TM predicts that trigonal CuPdAu7 in P-31m, trigonal has an electronic DOS in a window of about ±0.4 eV centered on the Fermi energy of 0.353 states/eV per atom.
TM predicts that cubic PtMg7 in Fm-3m, cubic (remark: doubtful: it includes the strain energy of another functional's geometry) has an enthalpy of formation of -0.1 eV atom⁻¹.
revPBE0 gives InGaAl5P7 in R3m (-1% biaxial strain in the (0001) plane) a calculated lowest direct bandgap of 3.194 eV, a strain-induced change in total energy of 2.569 meV/atom and a mean in-plane stress (negative in compression) of -1.949 GPa.
EAM (force field) predicts that tetragonal Fe2AgMg3 in P4/mmm, tetragonal has a single-crystal elastic constant C44 of 45.35 GPa, a Poisson's ratio (Voigt–Reuss–Hill average) of 0.340, a longitudinal wave speed cL in a polycrystal of 5.625 km s⁻¹, a transverse sound velocity vt of the polycrystalline aggregate of 2.773 km s⁻¹ and a θD from elastic constants of 356.1 K.
In experiments on FePd3 (Cu3Au type, Pm-3m) at ambient pressure, the saturation moment per atom is 1 μB (approximate value). DFT-HSE06 gives L12 FePd3 in Pm-3m (at 2.5 GPa) a net spin moment of 1.1 Bohr magnetons per atom.
PET-MAD-S 1.6 (machine-learned potential) predicts that NbV2Sb in Ama2 has a lowest zone-center optical phonon frequency (negative if imaginary) of 97.50 cm⁻¹.
r2SCAN+rVV10 gives tetragonal MnPdP in P4/nmm, tetragonal (lattice parameters set to MnNiP values) a net spin moment of 1.2 Bohr magnetons per atom.
PBEsol+DMFT gives tetragonal Co2WSi3 in P-4m2, tetragonal a largest persistent d-electron local moment in the paramagnet of 0.024 μ_B and a maximum short-time (τ = 0) d-shell moment of 1.352 μ_B.